Computed values

According to r2SCAN+rVV10, MoO2Cl2 adsorbed on a full inhibitor layer of trimethoxy(propyl)silane (bound by Si(nPr)(OMe)3 → SiC5H13O2* + CH2O* + ½ H2; 2.0 per nm²), less one molecule per cell, on bare Mo(110) (1.54 nm² cell) has a shortest distance from the molecule's O to the surface's Mo of 2.04 Å, a minimum adsorbate–surface Mo–Mo distance of 2.45 Å, a precursor Mo height above the top non-hydrogen atom of the undisturbed layer of -3.2 Å and a net Bader charge of the adsorbed molecule of -2.03 e.